Compound	Space group	Case	Theory	Calculated energy band gap [eV]
orthorhombic HfZr2Ti2N5 (010) surface	#71	8.9 Å thin film	GGA-PBEsol	0.00
tetragonal Pd2Au2Al (110) surface	#139	8.2 Å thin film	HISS	0.00
Y2Pt6P	R-3m	(0001) surface, 5.7 Å film	HSE	0.00
orthorhombic Li3Ca3Zn5Sn	#44	-	SG4	0.00
monoclinic Cd4Sn2SeS7	#6	-	r²SCANh	2.58
orthorhombic CdHg2STe2 (100) surface	#44	6.7 Å thin film	SCAN+rVV10	0.65
hexagonal MnAl6Si2 (10-10) surface	#189	5.9 Å thin film	optB86b-vdW	0.00
tetragonal SrPbSe2 (110) surface	#123	15.4 Å thin film	HISS+SOC	0.65
MgYPd4Sn2	R-3m	-	GGA-PBEsol	0.00
Ca5AuZn4	P4/mmm	-	SG4	0.00
orthorhombic KRbTiBrCl5	#44	-	HSE	3.16
hexagonal Nb2CuZn3	#194	-	BEEF-vdW	0.00
cubic ZnInSn (110) surface	#216	9.3 Å thin film	GGA-PBEsol	0.00
orthorhombic Fe2Co5Si (100) surface	#55	12.0 Å thin film	GGA-PBEsol	0.00
orthorhombic Pd3In2As (100) surface	#36	11.6 Å thin film	HSE	0.00
hexagonal Au3Ag	#194	-	MS0	0.00
tetragonal Zr2TiSi2 (100) surface	#127	3.4 Å thin film	HSE	0.00
antiferroelectric sodium cyanide	-	-	HSE	6.86
orthorhombic Ag2SbS3 (100) surface	#44	9.2 Å thin film	HSE	1.95
orthorhombic MoPt2 (110) surface	#71	13.5 Å thin film	HSE	0.00
orthorhombic ordered ZnSe0.4Te0.6 (100) surface	#44	6.3 Å thin film	GGA-PBEsol	1.64
B2 LaTl (110) surface	-	5.5 Å thin film	r²SCAN	0.00
cubic Fr2TlAlF6 (110) surface	#225	9.6 Å thin film	HSE	5.45
HfTaGaC	P-3m1	-	HSE12s	0.00